Calculated properties

According to transition-state theory on r2SCAN+rVV10, the reaction O-H* + HfCp(NMe2)3 → O-Hf(C5H5)(NMe2)2* + HNMe2 (HfCp(NMe2)3 = (cyclopentadienyl)tris(dimethylamido)hafnium) on methyl-functionalized amorphous SiO2 (model of SiOCH) with 2.8 Si-CH3/nm² and 1.4 OH/nm² (1.45 nm² cell, gas at 10 Pa) (remark: this method missed its lab check on sticking probabilities; one patch of a glass that a learned potential made; the slab may have a lower form) has a log10 of the net turnover frequency in s⁻¹ at 150 °C, neglecting competing reactions of 4.1, a log10 of the net turnover frequency in s⁻¹ at 250 °C, neglecting competing reactions of 4.0, a log10 of the net turnover frequency in s⁻¹ at 350 °C, neglecting competing reactions of 3.6 and a log10 of the net turnover frequency in s⁻¹ at 450 °C, neglecting competing reactions of 2.8.

At the transition-state theory on HSE06-D3(BJ)//r2SCAN+rVV10 level, the reaction NH2* + BuSH → SBu* + NH3 (BuSH = butanethiol) on a-Si3N4 with 4.3 NH2/nm² and 4.3 NH/nm² (1.16 nm² cell, gas at 10 Pa) (remark: r2SCAN+rVV10 missed its lab check on sticking probabilities; its edge-sharing tetrahedra may be unusually reactive; one patch of a glass that a learned potential made; the slab has a lower form) shows a log10 of the net turnover frequency in s⁻¹ at 150 °C, neglecting competing reactions of -5.0, a log10 of the net turnover frequency in s⁻¹ at 250 °C, neglecting competing reactions of -4.4, a log10 of the net turnover frequency in s⁻¹ at 350 °C, neglecting competing reactions of -3.9 and a log10 of the net turnover frequency in s⁻¹ at 450 °C, neglecting competing reactions of -3.6.

At the transition-state theory on r2SCAN+rVV10 level, the reaction Ru(EtCp)(NC4H4) → Ru(EtCp)* + NC4H4* (Ru(EtCp)(NC4H4) = (ethylcyclopentadienyl)(pyrrolyl)ruthenium) at a full inhibitor layer of aniline (bound by aniline → C6H6N* + ½ H2; 1.9 per nm²), less one molecule per cell, on bare Ru(0001) (1.57 nm² cell, gas at 10 Pa) (remark: not checked against measurements; the product can fall back, so it assumes a further step that takes 1 s; with estimated vibrations) shows a log10 of the net turnover frequency in s⁻¹ at 150 °C, neglecting competing reactions of -7.6, a log10 of the net turnover frequency in s⁻¹ at 250 °C, neglecting competing reactions of -6.0 and a log10 of the net turnover frequency in s⁻¹ at 350 °C, neglecting competing reactions of -4.9.